[r2SCAN+rVV10] Mg4S2SeTe (space group I-42m, No. 121): electron effective mass m* = 0.29 mₑ
[DFT (LDA)] CsRb2TlCl4 (space group P2/m, No. 10): electron effective mass m* = 0.61 mₑ
[DFT-r2SCAN] MgZn4Te2Se3 (space group Cm, No. 8): electron effective mass m* = 0.14 mₑ
[AM05] SnHf2SiO8 (space group Cmmm, No. 65): electron effective mass m* = 0.40 mₑ
[DFT-r2SCAN] ZnIn2S2Se2 (space group P1, No. 1): electron effective mass m* = 0.18 mₑ
[DFT-PBEsol] MgCd3SeTe3 (space group P3m1): electron effective mass m* = 0.09 mₑ
[DFT-r2SCAN] BaSrCaAs2 (space group Cmc21, No. 36): electron effective mass m* = 0.41 mₑ
[DFT-PBEsol] Ca2PbTe3 (space group P-3m1, No. 164) (remark: doubtful): electron effective mass m* = 0.45 mₑ
[DFT-PBEsol] MgHgZnTe3 (space group Pmm2, No. 25): electron effective mass m* = 0.07 mₑ
[DFT-PBEsol] CsOsF6 (space group R-3m) (remark: doubtful): electron effective mass m* = 5.19 mₑ
[rSCAN] MgCdPb4S2Se4 (space group Cm, No. 8) (remark: doubtful): electron effective mass m* = 0.23 mₑ
[r2SCAN+D3(BJ)-ATM] CsScSe2 (space group C2/c): electron effective mass m* = 1.54 mₑ
[HSE12s] HgBe4SSe4 (space group R3m, No. 160): electron effective mass m* = 0.34 mₑ
[DFT-HSE06] Rb4SSe (space group R-3m, No. 166): electron effective mass m* = 0.34 mₑ
[DFT-r2SCAN] LaAuO (space group P4/nmm, No. 129) (remark: doubtful): electron effective mass m* = 0.32 mₑ
[DFT-r2SCAN] ZnIn2GeO6 (space group R3, No. 146): electron effective mass m* = 0.21 mₑ
[DFT-r2SCAN] Ag2CdGeSe3S (space group Cm, No. 8): electron effective mass m* = 0.08 mₑ
[DFT-PBEsol] KSrRhF6 (space group P312, No. 149) (remark: doubtful): electron effective mass m* = 4.12 mₑ
[DFT-r2SCAN] NaCa2AgBr6 (space group R3, No. 146): electron effective mass m* = 0.39 mₑ
[DFT-PBEsol] Ca3Sc2O6 (space group I4/mmm, No. 139): electron effective mass m* = 1.49 mₑ
[DFT-HSE06] Sr2SiO4 (space group P21/m, No. 11): electron effective mass m* = 0.45 mₑ
[DFT-r2SCAN] Ga3AlSb2As2 (space group Amm2): electron effective mass m* = 0.04 mₑ
[r2SCAN+D4] K3RbF4 (space group Cmmm): electron effective mass m* = 0.52 mₑ
[WC] Ca2Sc2O5 (space group C2/m): electron effective mass m* = 0.85 mₑ